* Sn7Si5 [Cm, monoclinic]: PBEsol shear modulus (Hill average) 24.77 GPa, Young's modulus (Hill average) 63.48 GPa, highest zone-centre vibration of the computed cell 410.4 cm⁻¹, energy of mixing from Si and Sn in the Cmcm structure 119.3 meV/atom, Poisson's ratio (Hill average) 0.282, Vickers hardness (empirical estimate) 3.740 GPa
* Sr3Tl6As4P2 [P-1, triclinic]: PET-OMAD-S (machine-learned potential) shear modulus (Hill average) 23.32 GPa, Young's modulus (Hill average) 59.01 GPa, highest zone-centre vibration of the computed cell 246.5 cm⁻¹, energy of mixing from SrTl2As2 and SrTl2P2 in the R-3m structure 0.825 meV/atom, Poisson's ratio (Hill average) 0.265, longitudinal speed of sound in a polycrystal 3.194 km/s
* Zr5Fe4Co [P4/mmm]: EAM (force field) shear modulus (Hill average) 52.78 GPa, Young's modulus (Hill average) 140.7 GPa, elastic constant C11 174.3 GPa, elastic constant C12 123.4 GPa, elastic constant C13 123.8 GPa, elastic constant C33 174.1 GPa
* ordered HgSe0.2Te0.8 [I-4, tetragonal]: Stillinger-Weber (force field) shear modulus (Hill average) 15.12 GPa, Young's modulus (Hill average) 40.69 GPa, elastic constant C11 61.59 GPa, elastic constant C12 33.88 GPa, elastic constant C13 36.47 GPa, elastic constant C33 59.07 GPa
* CsLiCdSe2 [I-4m2, tetragonal]: r²SCAN shear modulus (Hill average) 14.91 GPa, Young's modulus (Hill average) 37.17 GPa, elastic constant C11 54.83 GPa, elastic constant C12 9.83 GPa, elastic constant C13 14.16 GPa, elastic constant C33 36.30 GPa
* Ti5Rh4Pt [P4/mmm, tetragonal]: PET-OMat-S (machine-learned potential) shear modulus (Hill average) 52.45 GPa, Young's modulus (Hill average) 143.7 GPa, elastic constant C11 258.3 GPa, elastic constant C12 125.4 GPa, elastic constant C13 161.2 GPa, elastic constant C33 250.5 GPa
* CdHg2ZnS4 [P3m1, trigonal]: MACE-MPA-0 (machine-learned potential) shear modulus (Hill average) 16.77 GPa, Young's modulus (Hill average) 45.35 GPa, elastic constant C11 71.81 GPa, elastic constant C12 41.52 GPa, elastic constant C13 34.98 GPa, elastic constant C33 94.75 GPa
* Li4Nb4SO7 [Cm]: MACE-MPA-0+D3(BJ) (machine-learned potential) shear modulus (Hill average) 77.17 GPa, Young's modulus (Hill average) 198.1 GPa, highest zone-centre vibration of the computed cell 552.7 cm⁻¹, energy of mixing from LiNbO2 and LiNbS2 in the P63/mmc structure 72.22 meV/atom, Poisson's ratio (Hill average) 0.283, longitudinal speed of sound in a polycrystal 6.911 km/s
* SnSi2GeSe8 [C2, monoclinic]: MACE-MPA-0 (machine-learned potential) shear modulus (Hill average) 11.09 GPa, Young's modulus (Hill average) 27.53 GPa, highest zone-centre vibration of the computed cell 391.5 cm⁻¹, energy of mixing from SnGe3Se8 and SnSi3Se8 in the C2 structure -5.949 meV/atom, Poisson's ratio (Hill average) 0.241, longitudinal speed of sound in a polycrystal 2.799 km/s
* LiH3Si2O6 [Fdd2, orthorhombic]: MACE-MPA-0 (machine-learned potential) shear modulus (Hill average) 26.21 GPa, Young's modulus (Hill average) 61.31 GPa, highest zone-centre vibration of the computed cell 3532 cm⁻¹, Poisson's ratio (Hill average) 0.170, longitudinal speed of sound in a polycrystal 5.567 km/s, transverse speed of sound in a polycrystal 3.512 km/s
* CoPd4Ni4 [I4/mmm, tetragonal]: EAM (force field) shear modulus (Hill average) 50.29 GPa, Young's modulus (Hill average) 136.5 GPa, elastic constant C11 236.8 GPa, elastic constant C12 96.27 GPa, elastic constant C13 144.3 GPa, elastic constant C33 193.7 GPa
* V2Pt3 [I4/mmm, tetragonal]: MACE-MPA-0 (machine-learned potential) shear modulus (Hill average) 88.92 GPa, Young's modulus (Hill average) 236.8 GPa, elastic constant C11 396.6 GPa, elastic constant C12 132.6 GPa, elastic constant C13 168.5 GPa, elastic constant C33 380.1 GPa
* Y4BS3 [Cmmm, orthorhombic]: PET-OMat-S (machine-learned potential) shear modulus (Hill average) 57.57 GPa, Young's modulus (Hill average) 141.0 GPa, highest zone-centre vibration of the computed cell 440.5 cm⁻¹, Poisson's ratio (Hill average) 0.224, longitudinal speed of sound in a polycrystal 5.936 km/s, transverse speed of sound in a polycrystal 3.539 km/s
* Ca5Ga [P4/mmm, tetragonal]: MACE-MPA-0 (machine-learned potential) shear modulus (Hill average) 13.27 GPa, Young's modulus (Hill average) 32.63 GPa, elastic constant C11 44.04 GPa, elastic constant C12 3.06 GPa, elastic constant C13 14.79 GPa, elastic constant C33 27.93 GPa
* W4Ru3Ir [Fmm2]: PET-OMAD-S (machine-learned potential) shear modulus (Hill average) 131.3 GPa, Young's modulus (Hill average) 345.7 GPa, highest zone-centre vibration of the computed cell 267.4 cm⁻¹, energy of mixing from WIr and WRu in the Pmma structure -7.636 meV/atom, Poisson's ratio (Hill average) 0.316, longitudinal speed of sound in a polycrystal 5.277 km/s
* ordered ZnTe0.6Se0.4 [C2, monoclinic]: PET-MAD-S 1.6 (machine-learned potential) shear modulus (Hill average) 26.18 GPa, Young's modulus (Hill average) 67.14 GPa, highest zone-centre vibration of the computed cell 210.1 cm⁻¹, Poisson's ratio (Hill average) 0.282, longitudinal speed of sound in a polycrystal 3.950 km/s, transverse speed of sound in a polycrystal 2.176 km/s
* CsRbOsO4 [I-4, tetragonal]: LDA shear modulus (Hill average) 2.30 GPa, Young's modulus (Hill average) 6.63 GPa, highest zone-centre vibration of the computed cell 900.6 cm⁻¹, Poisson's ratio (Hill average) 0.443, longitudinal speed of sound in a polycrystal 2.200 km/s, transverse speed of sound in a polycrystal 0.702 km/s
* VNi8 [I4/mmm, tetragonal]: MEAM (force field) shear modulus (Hill average) 98.35 GPa, Young's modulus (Hill average) 251.6 GPa, elastic constant C11 307.9 GPa, elastic constant C12 120.4 GPa, elastic constant C13 133.8 GPa, elastic constant C33 317.6 GPa
* Sc2Bi3SbTe9 [Cm]: MACE-MPA-0+D3(BJ) (machine-learned potential) shear modulus (Hill average) 18.87 GPa, Young's modulus (Hill average) 47.18 GPa, Poisson's ratio (Hill average) 0.250
* K4CdBi2 [R-3m, rhombohedral]: PET-MAD-S 1.6 (machine-learned potential) shear modulus (Hill average) 5.21 GPa, Young's modulus (Hill average) 13.65 GPa, elastic constant C11 25.52 GPa, elastic constant C12 6.50 GPa, elastic constant C13 3.23 GPa, elastic constant C33 31.24 GPa
* FePtCo2Mn8 [Pm, monoclinic]: PET-OMat-S (machine-learned potential) shear modulus (Hill average) 87.64 GPa, Young's modulus (Hill average) 136.8 GPa, highest zone-centre vibration of the computed cell 258.1 cm⁻¹, energy of mixing from FeCoMn4 and PtCoMn4 in the P21/m structure 11.60 meV/atom, Poisson's ratio (Hill average) -0.220, longitudinal speed of sound in a polycrystal 3.934 km/s
* MgInBi [Pnma, orthorhombic]: PET-OMat-S (machine-learned potential) shear modulus (Hill average) 7.21 GPa, Young's modulus (Hill average) 20.13 GPa, Poisson's ratio (Hill average) 0.396, longitudinal speed of sound in a polycrystal 2.532 km/s, transverse speed of sound in a polycrystal 1.051 km/s, elastic Debye temperature 114.6 K
* Pt3PdCo2Si6 [Pmm2, orthorhombic]: PET-OMat-S (machine-learned potential) shear modulus (Hill average) 66.41 GPa, Young's modulus (Hill average) 177.4 GPa, highest zone-centre vibration of the computed cell 402.3 cm⁻¹, Poisson's ratio (Hill average) 0.335, longitudinal speed of sound in a polycrystal 5.191 km/s, transverse speed of sound in a polycrystal 2.583 km/s
* BaRhCu2 [R-3m, rhombohedral]: PET-OMAD-S (machine-learned potential) shear modulus (Hill average) 23.75 GPa, Young's modulus (Hill average) 63.84 GPa, elastic constant C11 160.6 GPa, elastic constant C12 78.11 GPa, elastic constant C13 17.23 GPa, elastic constant C33 103.5 GPa